We ran PBE+D3(BJ) on NbPI (P-6m2) (lattice parameters set to NbPBr values) and found that its mean distance to the nearest neighbour is 2.634 Å and its mean distance from the I site to its 3 nearest neighbours is 2.774 Å.
We ran r2SCAN on SnSi5C6 (P3m1) ((10-10) plane strained biaxially by +1.5%, remaining dimensions unchanged) and found that its mean distance to the nearest neighbour is 1.919 Å, its shortest distance from Si to its first shell of neighbours is 1.861 Å and its longest distance from Si to its first shell of neighbours is 1.949 Å.
We ran PBEsol on intermetallic MnZn4 (Im-3m) (ε = +2% along [001], all other strain components zero) (remark: not the ground state) and found that its mean distance to the nearest neighbour is 2.461 Å, its shortest distance from Zn to its first shell of neighbours is 2.461 Å and its longest distance from Zn to its first shell of neighbours is 2.461 Å.
We ran PBEsol on ZrCrN2 (P-6) (on the lattice of ZrWN2) and found that its mean distance to the nearest neighbour is 2.096 Å and its mean distance from the Cr site to its 6 nearest neighbours is 2.115 Å.
When Ge3Si2C (Cm) (+4.5% shear strain between [001] and [010]) is calculated with PBEsol, the mean distance to the nearest neighbour is 2.116 Å, the shortest distance from C to its first shell of neighbours is 1.886 Å and the longest distance from C to its first shell of neighbours is 2.127 Å.
We ran PBEsol on O3-NaVO2 ((001) plane strained biaxially by +3%, remaining dimensions unchanged) (remark: not the ground state) and found that its mean distance to the nearest neighbour is 2.139 Å, its shortest distance from Na to its first shell of neighbours is 2.398 Å and its longest distance from Na to its first shell of neighbours is 2.402 Å.
We ran PBE on RuB4 (Pnnm) (on the lattice of FeB4) and found that its mean distance to the nearest neighbour is 1.739 Å and its mean distance from the Ru site to its 12 nearest neighbours is 2.151 Å.
We ran PBEsol on wurtzite carborundum ((0001) plane strained biaxially by +1.5%, remaining dimensions unchanged) and found that its mean distance to the nearest neighbour is 1.905 Å, its shortest distance from C to its first shell of neighbours is 1.905 Å and its longest distance from C to its first shell of neighbours is 1.906 Å.
When AlGaNP (Pm) (+0.75% [001]/[100] shear strain) is calculated with PBE, the mean distance to the nearest neighbour is 2.060 Å, the shortest distance from Ga to its first shell of neighbours is 1.991 Å and the longest distance from Ga to its first shell of neighbours is 2.365 Å.
We ran PBEsol on a two-dimensional crystal of InS (indium(II) sulfide) (-1.5% in-plane uniaxial strain perpendicular to the shortest lattice vector) and found that its mean distance to the nearest neighbour is 2.505 Å, its height between the outermost atoms is 5.177 Å, its shortest distance from In to its first shell of neighbours is 2.505 Å, its longest distance from In to its first shell of neighbours is 2.769 Å and its transverse strain in the plane is 0.478 %.
When Ti8C5 (R-3m) (+1.5% biaxial strain in the (0001) plane, other dimensions held) is calculated with PBEsol, the mean distance to the nearest neighbour is 2.112 Å, the shortest distance from Ti to its first shell of neighbours is 2.100 Å and the longest distance from Ti to its first shell of neighbours is 2.171 Å.
When Ge3Si3N8 (C2) (+2.4% biaxial strain in the (010) plane, other dimensions held) is calculated with PBE, the mean distance to the nearest neighbour is 1.798 Å, the shortest distance from Ge to its first shell of neighbours is 1.873 Å and the longest distance from Ge to its first shell of neighbours is 1.918 Å.
We ran PBEsol on a two-dimensional crystal of ordered WS1.5Se0.5 and found that its mean distance to the nearest neighbour is 2.417 Å, its height between the outermost atoms is 3.291 Å, its lattice constant a is 3.175 Å, its lattice constant b is 5.494 Å and its mean distance from the W site to its 6 nearest neighbours is 2.430 Å.
When SnHfO4 (Pmn21) (on the lattice of SnGeO4) is calculated with PBEsol, the mean distance to the nearest neighbour is 2.000 Å and the mean distance from the Hf site to its 6 nearest neighbours is 2.013 Å.
We ran PBE on Mg2ZnO3 (P-3m1) (+2% uniaxial strain along [0001], other dimensions held) and found that its mean distance to the nearest neighbour is 2.142 Å, its shortest distance from Zn to its first shell of neighbours is 2.183 Å and its longest distance from Zn to its first shell of neighbours is 2.183 Å.
We ran PBEsol on La2O3 (P-3m1) (on the lattice of Nd2O3) and found that its mean distance to the nearest neighbour is 2.337 Å and its mean distance from the La site to its 7 nearest neighbours is 2.426 Å.
When intermetallic TiNb4Ru5 (P4/mmm) (+3.6% [001]/[100] shear strain) is calculated with r2SCAN, the mean distance to the nearest neighbour is 2.674 Å, the shortest distance from Ti to its first shell of neighbours is 2.626 Å and the longest distance from Ti to its first shell of neighbours is 2.664 Å.
We ran PBEsol on ordered Hf0.2Ti0.8N (R-3m) ((0001) plane strained biaxially by +2%, remaining dimensions unchanged) and found that its mean distance to the nearest neighbour is 2.155 Å, its shortest distance from Ti to its first shell of neighbours is 2.139 Å and its longest distance from Ti to its first shell of neighbours is 2.174 Å.
When LiMnPO4 (LMP) (I-4) (lattice parameters set to LiCoPO4 values) is calculated with PBEsol, the mean distance to the nearest neighbour is 1.670 Å and the mean distance from the Mn site to its 4 nearest neighbours is 2.020 Å.
When NaCu2 (Fd-3m) (on the lattice of NaAg2) is calculated with PBEsol, the mean distance to the nearest neighbour is 2.934 Å and the mean distance from the Cu site to its 6 nearest neighbours is 2.775 Å.
When the lanthanum neodymium oxide LaNdO3 (P3m1) ((0001) plane strained biaxially by +1%, remaining dimensions unchanged) is calculated with PBE, the mean distance to the nearest neighbour is 2.411 Å, the shortest distance from O to its first shell of neighbours is 2.326 Å and the longest distance from O to its first shell of neighbours is 2.780 Å.
When Hf3ZrO8 (Pmm2) (+1.6% biaxial strain in the (100) plane, other dimensions held) is calculated with PBEsol, the mean distance to the nearest neighbour is 2.061 Å, the shortest distance from O to its first shell of neighbours is 2.053 Å and the longest distance from O to its first shell of neighbours is 2.083 Å.
When GeSi8C3 (Cm) (ε = +2% along [001], all other strain components zero) is calculated with PBE, the mean distance to the nearest neighbour is 1.969 Å, the shortest distance from C to its first shell of neighbours is 1.619 Å and the longest distance from C to its first shell of neighbours is 2.018 Å.
When a two-dimensional crystal of FeI2 (ferrous iodide) (uniaxial Δa/a0 = +2% at fixed transverse dimensions, with a the shortest lattice vector) is calculated with PBEsol, the mean distance to the nearest neighbour is 2.763 Å, the height between the outermost atoms is 3.179 Å, the shortest distance from Fe to its first shell of neighbours is 2.763 Å and the longest distance from Fe to its first shell of neighbours is 2.783 Å.